Calculated properties

CdAl2Te2Se2 (space group C2) / r2SCAN (remark: without LO-TO splitting) / highest Γ-point phonon frequency: 358 cm⁻¹